According to PBEsol on HSE06 geometries, Au on Si's site in α-quartz SiO2 (P3221) (charge +1, spin 1, about C1 symmetry, nucleus: O with 1 Si at 1.65 Å and 1 Au at 1.87 Å, 1.87 Å from the atom with the most spin, the higher in isotropic coupling's size of 2 such) has an isotropic ¹⁷O hyperfine constant A_iso of -5.63 MHz, a ¹⁷O dipolar hyperfine coupling T (A∥ = a_iso + 2T) of -22.5 MHz, a ¹⁷O quadrupole coupling constant of 7.04 MHz and a net spin within the atom's Voronoi cell of 0.298 electrons.

At the HSE06 hybrid DFT level, Al on Hf's site in monoclinic HfO2 (P21/c) (charge 0, spin 1/2, about C1 symmetry, nucleus: O with 1 Al at 1.93 Å and 2 Hf at 2.02 to 2.04 Å, 2.66 Å from the atom with the most spin) (remark: a lower, rearranged state exists) shows an isotropic ¹⁷O hyperfine constant A_iso of -2.34 MHz, a ¹⁷O dipolar hyperfine coupling T (A∥ = a_iso + 2T) of -3.99 MHz, a ¹⁷O quadrupole coupling constant of -0.66 MHz, a quadrupolar asymmetry parameter ηQ of 0.28, a net spin within the atom's Voronoi cell of 0.020 electrons and an integrated p spin density inside the atomic PAW sphere of 0.019 electrons.